Computed values

Q: What does r2SCAN+rVV10 give for TaNiSe2 in P21/c?
A: The resistivity–mean free path product along the worst axis is 105 ×10⁻¹⁶ Ω m².

Q: What does r²SCAN give for Pt5B2 in C2/c?
A: The resistivity–mean free path product along the worst axis is 13.5 ×10⁻¹⁶ Ω m².